How well do first-principles methods describe Zn2Ti3O8 (P4332)?

Density. Calculations give 4.58 g/cm³ with r2SCANh, 4.54 g/cm³ with r2SCAN+U, 4.55 g/cm³ with DFT-r2SCAN and 4.53 g/cm³ with DFT-HSE06. Measurements give 4.52 g/cm³ (ordered spinel, X-ray density).